Computed values

Ag2MgAsS4 [I-4] by DFT (r2SCAN) => average volume per atom 23 Å³ per atom
BaMgZn [C2/m] by DFT (r2SCAN) => spectral extent of optical hyperbolicity 0.00 eV, interband ε2 averaged over 800–2500 nm 26